Task: estimate the r2SCAN+rVV10 result for K2PaSb2Se6 (C2/m).
Answer: electron effective mass m* 1.10 m0

Q: What does DFT (r2SCAN) give for MgZrNiIr (F-43m)?
A: The plasma frequency is 5.35 eV, the Fermi velocity v_F (rms) is 5.44 ×10⁵ m/s and the ρλ is 9.66 ×10⁻¹⁶ Ω m².

Task: estimate the r2SCAN shifted to the HSE06 gap result for Cr2BiRbO8 (Pnna, no. 52).
Answer: static index of refraction (electronic only) 2.14, high-frequency dielectric constant ε_∞ 4.58, real refractive index (589 nm) 2.25, zero-frequency electronic birefringence Δn(0) 0.140, Δn(589 nm) 0.202 and ν_d 13

Q: What does DFT (r2SCAN) give for Al6PtGd2Si4 (R-3m, no. 166)?
A: The real dielectric function ε_1(633 nm) is 7.1 and the imaginary part of the dielectric function at 633 nm is 23.

Task: estimate the DFT (r2SCAN) result for TaZrHf2N (P4/mmm, no. 123).
Answer: absorption cross section per unit volume of a small sphere in water from 400 to 700 nm 15 μm²/μm³ and absorption cross section per unit volume of a small sphere in water from 700 to 1350 nm 4.5 μm²/μm³

Task: estimate the r2SCAN+rVV10 shifted to the HSE06 gap result for FrEuI3 (Cmcm).
Answer: static index of refraction (electronic only) 1.82, high-frequency dielectric constant ε_∞ 3.32, real refractive index (589 nm) 1.86, zero-frequency electronic birefringence Δn(0) 0.023, Δn(589 nm) 0.033 and ν_d 24

Task: estimate the DFT (r2SCAN) result for Zn2AuHf (P4/mmm, no. 123).
Answer: spectral reflectance R(λ) at 450 nm 42 %, spectral reflectance R(λ) at 550 nm 51 %, spectral reflectance R(λ) at 633 nm 60 % and spectral reflectance R(λ) at 650 nm 62 %

Task: estimate the DFT (r2SCAN) result for CuSnS2O8 (P-1, no. 2).
Answer: elastic constant C44 27.2 GPa, elastic constant C55 34.6 GPa, elastic constant C66 34.0 GPa, elastic constant C14 12.3 GPa, elastic constant C15 2.8 GPa and elastic constant C16 8.5 GPa

Q: What does DFT (r2SCAN) give for Hf4As3P (P-3m1, no. 164)?
A: The N(E_F) is 0.26 per eV per atom.

Task: estimate the r2SCAN+rVV10 result for C15H17NO3 (P2_1, no. 4).
Answer: nitrogen 2p occupation number per atom 3.3 and N 2p-band center vs. VBM (occupied states) -4.83 eV

Task: estimate the r2SCAN+rVV10 shifted to the HSE06 gap result for CaBaK2Sb2 (Pmc2_1, no. 26).
Answer: calculated blueshift of the absorption onset from the bandgap 0.08 eV, E_onset (direct absorption, α = 10/μm) 2.36 eV, direct absorption coefficient at 589 nm 4.2 per μm and maximum theoretical PV efficiency for a 0.5-micrometer-thick absorber (direct absorption only) 24.8 %

Q: What does DFT (r2SCAN) give for PbUO8Se2 (Pmc2_1, no. 26)?
A: The m_e* (DOS) is 38 m0, the electron effective density of states (Nc) at 300 K is 5.8e+21 cm⁻³, the spacing of the two lowest CBs is 0.00 eV, the hole eff. mass is 4.7 m0, the valence band DOS mass is 5.3 m0 and the effective density of states for holes at T = 300 K is 3.1e+20 cm⁻³.

Task: estimate the DFT (r2SCAN) result for PbSb2O6-type strontium metaantimonate (P-31m, no. 162).
Answer: linear pressure coefficient of E_g 46.6 meV/GPa, calculated change in band gap per unit volumetric strain -4.21 eV, calculated dE_g^dir/d ln V -3.98 eV and K 90.5 GPa

Task: estimate the DFT (r2SCAN) result for IrCo5W2 (Amm2, no. 38).
Answer: volume scaling exponent of the magnetic moment 3.35 and K 257 GPa

Q: What does hybrid DFT (HSE06) give for Ti-umbite (K2TiSi3O9·H2O)?
A: The calculated min. direct gap is 5.40 eV and the calculated energy gap including spin-orbit interaction is 5.37 eV.

Task: estimate the r2SCAN+U+rVV10 shifted to the HSE06 gap result for TiLi2NaBr6 (P1, no. 1).
Answer: calculated blueshift of the absorption onset from the bandgap 0.17 eV, E_onset (direct absorption, α = 10/μm) 3.79 eV, direct absorption coefficient at 589 nm 0.00 per μm and maximum theoretical PV efficiency for a 0.5-micrometer-thick absorber (direct absorption only) 4.1 %

Task: estimate the r2SCAN+U result for Hg2NpBr4 (P-1).
Answer: modulus of the Np atomic spin moment with SO coupling 3.66 μB and total m_s (with SOC) 3.88 μB per formula unit

Q: What does DFT (r2SCAN) give for La6Si2C (P2_1/c, no. 14)?
A: The nearest-neighbour La–C distance is 2.59 angstrom and the nearest-neighbour La–Si distance is 3.09 angstrom.

Q: What does DFT (r2SCAN) give for Ti4W2Ga3C3 (C2/c)?
A: The mean Bader basin volume V_Bader of Ti is 9.4 Å³, the mean Bader basin volume V_Bader of W is 15.3 Å³, the mean Bader basin volume V_Bader of Ga is 19.1 Å³ and the mean Bader basin volume V_Bader of C is 11.2 Å³.

Task: estimate the DFT (r2SCAN) result for Fe2NbTi (P4/mmm, no. 123).
Answer: spectral reflectance R(λ) at 450 nm 51 %, spectral reflectance R(λ) at 550 nm 52 %, spectral reflectance R(λ) at 633 nm 53 % and spectral reflectance R(λ) at 650 nm 54 %

Q: What does r2SCAN+rVV10 give for C13H16ClN3O2S (P-1)?
A: The m_e* (DOS) is 9.4 m0, the electron effective density of states (Nc) at 300 K is 7.2e+20 cm⁻³, the spacing of the two lowest CBs is 0.01 eV, the hole eff. mass is 6.2 m0, the valence band DOS mass is 4.3 m0 and the effective density of states for holes at T = 300 K is 2.2e+20 cm⁻³.

Q: What does DFT (r2SCAN) give for PdTi6N4 (Cmcm)?
A: The bare conduction-electron plasma energy E_p is 2.81 eV, the minimum unscreened ħω_p over polarizations is 1.88 eV, the energy of the lowest-lying plasmon is 11.92 eV, the plasmonic figure of merit −ε′/ε″ at 633 nm is 0.22, the solar absorptance at zero transmittance is 40 % and the T_vis of a 10 nm film is 28 %.

Task: estimate the DFT (r2SCAN) result for Sn2Ni4YCa (P-6m2, no. 187).
Answer: imaginary part of the interband dielectric function at 0.5 eV 30, imaginary part of the interband dielectric function at 0.75 eV 13, imaginary part of the interband dielectric function at 1 eV 11, imaginary part of the interband dielectric function at 1.25 eV 10, imaginary part of the interband dielectric function at 1.5 eV 12 and imaginary part of the interband dielectric function at 2 eV 10

Q: What does r2SCAN+U give for FeCaBa2O6 (Fm-3m, no. 225)?
A: The mean Bader basin volume V_Bader of Ba is 22.2 Å³, the mean Bader basin volume V_Bader of Ca is 10.7 Å³, the mean Bader basin volume V_Bader of Fe is 6.1 Å³ and the mean Bader basin volume V_Bader of O is 13.1 Å³.